PBEsol ΔSCF on r2SCAN+rVV10 geometries run on OH-terminated anatase TiO2(001) (4.7 terminal OH nm⁻²), O atom (in C8H19O3Ti; bonded to C and Ti; one of 2 alike) of the adsorbed product of the step O-Ti(OtBu)3* + H2O → O-Ti(OH)(OtBu)2* + tBuOH (earlier: Ti(OtBu)4 binds at O-H and loses OtBu as tBuOH), 0.78 nm⁻² coverage (remark: not checked against measurements; the real surface's full reconstruction is left out; the product may have lower forms) finished: core-level O 1s binding-energy shift (relative to O bonded to C and Ti in gaseous Ti(OtBu)4) = 0.39 eV
r2SCAN ΔSCF run on a-InGaZnO (In:Ga:Zn = 1:2:1), O atom (neighbours Ga at 1.83 Å (which has 4 O), Zn at 1.97 Å (5 O), In at 2.05 Å (5 O); 3.6 Å from the defect) at an O vacancy (charge 0; the missing O was bonded to 2 Ga and 2 Zn; nearest metals Ga at 1.3 Å, Zn at 1.8 Å, Zn at 2.0 Å, Ga at 2.4 Å and Ga at 3.2 Å) (remark: not checked against measurements; a learned potential made the glass; includes a lasting rearrangement of the glass) finished: core-level O 1s binding-energy shift (relative to its element's mean in the defect-free film) = 0.19 eV
HSE06 ΔSCF on r2SCAN geometries run on a-InGaZnO (In:Ga:Zn = 2:1:3), O atom (neighbours Zn at 1.91 Å (which has 4 O), Ga at 1.91 Å (4 O), Zn at 1.96 Å (4 O), In at 2.26 Å (6 O); 2.78 Å from the defect) at an O vacancy (charge 0; the missing O was bonded to 2 In and 1 Zn; nearest metals In at 2.0 Å, Zn at 2.3 Å, In at 2.6 Å, Zn at 2.6 Å and In at 3.0 Å) (remark: not checked against measurements; a learned potential made the glass; it may ionize in a larger cell) finished: core-level O 1s binding-energy shift (relative to its element's mean in the defect-free film) = 0.60 eV
r2SCAN ΔSCF on r2SCAN+rVV10 geometries run on hydroxylated hexagonal La2O3(0001) with a surface OH concentration of 10.0 × 10¹⁴ cm⁻², O atom (in AlClHO; bonded to H and Al; accepting an H bond from O) of the adsorbed product of the step O-AlCl2* + H2O → O-AlCl(OH)* + HCl (earlier: AlCl3 monomer binds at O-H and loses Cl as HCl), 0.83 nm⁻² coverage (remark: its lab check passed, but had no case like this; one of several forms of this termination; the surface is metastable, as it has a lower form; the substrate's O line converged slowly; the product may have lower forms; a little less sure, as it converged slowly) finished: core-level O 1s binding-energy shift (relative to the substrate's own line) = 3.54 eV, final-state (screening) part of the O 1s shift (relative to the substrate's own line) = 2.36 eV